Calculated properties

Task: estimate the transition-state theory on rev-vdW-DF2//r2SCAN+rVV10 result for the reaction [C2H5S]* + Ru(EtCp)2 → EtCp* + [C2H5S]Ru(EtCp) (Ru(EtCp)2 = bis(ethylcyclopentadienyl)ruthenium) at a full inhibitor layer of ethanethiol (bound by EtSH → C2H5S* + ½ H2; 6.3 per nm²), less one molecule per cell, on Ru (0001), bare (1.57 nm² cell, gas at 10 Pa) (remark: not checked against measurements; from a constrained structure, not a true saddle; the final products' energy is unknown; with estimated vibrations).
Answer: common logarithm of the net per-site reaction rate in s⁻¹ at 150 °C, competition from other reactions ignored -56.7, common logarithm of the net per-site reaction rate in s⁻¹ at 250 °C, competition from other reactions ignored -46.2 and common logarithm of the net per-site reaction rate in s⁻¹ at 350 °C, competition from other reactions ignored -39.0

Task: estimate the transition-state theory on optB88-vdW//r2SCAN+rVV10 result for the reaction OH* + BuSH → SBu* + H2O (BuSH = butanethiol) on methylated amorphous SiO2 (a model of SiOCH), with 2.8 Si-CH3 and 1.4 OH per nm² (1.45 nm² cell, gas at 10 Pa) (remark: r2SCAN+rVV10 missed its lab check on sticking probabilities; one patch of a glass that a learned potential made; the slab may have a lower form; with estimated vibrations).
Answer: common logarithm of the net per-site reaction rate in s⁻¹ at 150 °C, competition from other reactions ignored -11.5, common logarithm of the net per-site reaction rate in s⁻¹ at 250 °C, competition from other reactions ignored -9.5, common logarithm of the net per-site reaction rate in s⁻¹ at 350 °C, competition from other reactions ignored -8.2 and common logarithm of the net per-site reaction rate in s⁻¹ at 450 °C, competition from other reactions ignored -7.2

Task: estimate the transition-state theory on ωB97M-V//r2SCAN+rVV10 result for the reaction Mo(CO)6 → Mo(CO)5* + CO at a full inhibitor layer of acetic acid (bound by AcOH + OH* → C2H3O2* + H2O; 5.4 per nm²) on amorphous Al2O3 surface bearing 7.2 OH groups per nm² (1.11 nm² cell, gas at 10 Pa) (remark: not checked against measurements; a surface atom is drawn up, over an unknown barrier; an unconfirmed saddle; one patch of a glass that a learned potential made; the reference layer relaxed to a lower form; the slab has a lower form; with estimated vibrations).
Answer: common logarithm of the net per-site reaction rate in s⁻¹ at 150 °C, competition from other reactions ignored -23.8, common logarithm of the net per-site reaction rate in s⁻¹ at 250 °C, competition from other reactions ignored -19.2 and common logarithm of the net per-site reaction rate in s⁻¹ at 350 °C, competition from other reactions ignored -16.0

Task: estimate the transition-state theory on r2SCAN+rVV10 result for the reaction [C5H14NSi]* + Mo(NMe2)4 → NMe2* + [C5H14NSi]Mo(NMe2)3* (Mo(NMe2)4 = tetrakis(dimethylamido)molybdenum) at a full inhibitor layer of (dimethylamino)trimethylsilane (bound by SiMe3(NMe2) → SiC5H14N* + ½ H2; 2.0 per nm²) on Mo (110), bare (1.54 nm² cell, gas at 10 Pa) (remark: not checked against measurements; an unconfirmed saddle; the product can fall back, so it assumes a further step that takes 1 s; with estimated vibrations).
Answer: common logarithm of the net per-site reaction rate in s⁻¹ at 150 °C, competition from other reactions ignored -21.1, common logarithm of the net per-site reaction rate in s⁻¹ at 250 °C, competition from other reactions ignored -20.4 and common logarithm of the net per-site reaction rate in s⁻¹ at 350 °C, competition from other reactions ignored -19.9

Q: What does transition-state theory on rev-vdW-DF2//r2SCAN+rVV10 give for the reaction O-H* + Ru(EtCp)(dmpd) → O-Ru(dmpd)* + EtCpH (Ru(EtCp)(dmpd) = (2,4-dimethylpentadienyl)(ethylcyclopentadienyl)ruthenium) on OH-covered Cu2O(100) (5.6 bridging OH per nm²), a model for native Cu oxide (1.43 nm² cell, gas at 10 Pa) (remark: this method missed its lab check on sticking probabilities; a higher saddle may lie on the way; an upper limit; crowded by its periodic images; with estimated vibrations)?
A: The common logarithm of the net per-site reaction rate in s⁻¹ at 150 °C, competition from other reactions ignored is -13.8, the common logarithm of the net per-site reaction rate in s⁻¹ at 250 °C, competition from other reactions ignored is -11.4, the common logarithm of the net per-site reaction rate in s⁻¹ at 350 °C, competition from other reactions ignored is -9.8 and the common logarithm of the net per-site reaction rate in s⁻¹ at 450 °C, competition from other reactions ignored is -8.7.

Q: What does transition-state theory on ωB97M-V//r2SCAN+rVV10 give for the reaction MoF6 → MoF5* + F* on amorphous WO3, OH coverage 4.1 nm⁻² (native WOx model) (1.46 nm² cell, gas at 10 Pa) (remark: r2SCAN+rVV10 missed its lab check on sticking probabilities; from a constrained structure, not a true saddle; one patch of a glass that a learned potential made; the product can fall back, so it assumes a further step that takes 1 s; with estimated vibrations)?
A: The common logarithm of the net per-site reaction rate in s⁻¹ at 150 °C, competition from other reactions ignored is -1.6, the common logarithm of the net per-site reaction rate in s⁻¹ at 250 °C, competition from other reactions ignored is -3.7, the common logarithm of the net per-site reaction rate in s⁻¹ at 350 °C, competition from other reactions ignored is -5.2 and the common logarithm of the net per-site reaction rate in s⁻¹ at 450 °C, competition from other reactions ignored is -6.2.

Task: estimate the transition-state theory on optB88-vdW//r2SCAN+rVV10 result for the reaction Hf(NMe2)4 → C8H23HfN4* + H* (by C-H scission; Hf(NMe2)4 = tetrakis(dimethylamido)hafnium) at a full inhibitor layer of butanethiol (bound by BuSH → C4H9S* + ½ H2; 6.1 per nm²), less one molecule per cell, on bare Co(0001) (1.47 nm² cell, gas at 10 Pa) (remark: not checked against measurements; a surface atom is drawn up, over an unknown barrier; from a constrained structure, not a true saddle; the final products' energy is unknown; with estimated vibrations).
Answer: common logarithm of the net per-site reaction rate in s⁻¹ at 150 °C, competition from other reactions ignored -37.5, common logarithm of the net per-site reaction rate in s⁻¹ at 250 °C, competition from other reactions ignored -31.4 and common logarithm of the net per-site reaction rate in s⁻¹ at 350 °C, competition from other reactions ignored -27.2

Q: What does transition-state theory on ωB97M-V//r2SCAN+rVV10 give for the reaction O-H* + HfCp2Cl2 → O-Hf(C5H5)2Cl* + HCl (HfCp2Cl2 = dichlorobis(cyclopentadienyl)hafnium) at a full inhibitor layer of (dimethylamino)trimethylsilane (bound by SiMe3(NMe2) + H* → SiC3H9* + C2H7N; 2.5 per nm²) on amorphous HfO2 surface bearing 6.7 OH groups per nm² (1.19 nm² cell, gas at 10 Pa) (remark: not checked against measurements; one patch of a glass that a learned potential made; with estimated vibrations)?
A: The common logarithm of the net per-site reaction rate in s⁻¹ at 150 °C, competition from other reactions ignored is -17.8, the common logarithm of the net per-site reaction rate in s⁻¹ at 250 °C, competition from other reactions ignored is -14.1 and the common logarithm of the net per-site reaction rate in s⁻¹ at 350 °C, competition from other reactions ignored is -11.7.